DFT results

crystal & symmetry & system & functional & remark & result & measured \\
\hline
ZrTiAs2 & P-3m1 & (11-20) surface plane, film thickness 3.7 Å & DFT (r2SCAN) & doubtful & DOS within ~0.2 eV of E_F 0.574 states/eV per atom & - \\
CdS & Cm & As atom occupying a S lattice site (site 4 of 6), 1 of 24 replaced & DFT (PBEsol) & - & substitution energy 2.32 eV & - \\
Al5P2Sb3 & I-4m2 & (100) surface plane, film thickness 4.2 Å & mBEEF & - & conduction band minimum below the vacuum level 3.81 eV & - \\
Ba3PtPd4Au4 & P2 & - & HISS+SOC & - & calculated bandgap 0.00 eV & - \\
Ag2AuGaF6 & C2/m & (010) surface plane, film thickness 17.1 Å & WC & doubtful: it includes the strain energy of another functional's geometry & γ_surf 0.30 J/m^2 & - \\
ZrTi3C3N & R3m & - & TASK & - & DOS within ~0.4 eV of E_F 0.174 states/eV per atom & - \\
CdSnP2 chalcopyrite & - & Sc atom occupying a Cd lattice site, 1 of 8 replaced & r²SCAN+D3(BJ)-ATM & - & calculated width of the largest electronic gap close to E_F 1.059 eV; calculated HOMO-LUMO gap 0.000 eV & undoped CdSnP2 (I-42d): band gap = 1.14 eV \\
Ba5Al5Sn & P-6m2 & Cd atom occupying a Sn lattice site, 1 of 4 replaced & r²SCAN+SOC & - & DOS within ~0.4 eV of E_F 0.459 states/eV per atom & - \\
LuB2C2 & P4/mbm & N atom occupying a C lattice site, dopant: N, 12.5% & rev-vdW-DF2 & - & DOS within ~0.4 eV of E_F 0.176 states/eV per atom & - \\
Cs2TiBr5I & I4mm & (100) surface, 3.8 Å film & PET-MAD-S 1.6 (machine-learned potential) & - & γ_surf 0.12 J/m^2 & - \\
V3Fe2 & P4/mmm & (101) surface plane, film thickness 11.2 Å & SevenNet-0 (machine-learned potential) & - & γ_surf 2.43 J/m^2 & - \\
α-cristobalite SiO2 & P41212 & neutral O vacancy, 24-atom cell & hybrid DFT (HSE06) & - & calculated width of the largest electronic gap close to E_F 7.117 eV; calculated HOMO-LUMO gap 7.117 eV & undoped SiO2 (amorphous, fused silica): band gap = 8.9 eV \\
CaCuSb & P63/mmc & Se atom occupying a Sb lattice site, 1 of 8 replaced & DFT (PBEsol) & - & DOS within ~0.4 eV of E_F 0.347 states/eV per atom & - \\
CaZnP & C2/m & - & r²SCAN-L & doubtful: it includes the strain energy of another functional's geometry & formation energy from the elements -0.86 eV/atom & - \\
VOF2 & Cc & Cr atom occupying a vanadium lattice site, 1 of 8 replaced & HISS & doubtful: the cell isn't fully relaxed & calculated width of the largest electronic gap close to E_F 3.693 eV; calculated HOMO-LUMO gap 3.693 eV; total magnetic moment per cell 9 Bohr magnetons; maximum site-projected spin moment 2.533 Bohr magnetons & - \\
Y3Co2Ni & P4/mmm & (110) surface plane, film thickness 9.4 Å & hybrid DFT (HSE06) & doubtful & workfunction 3.48 eV & - \\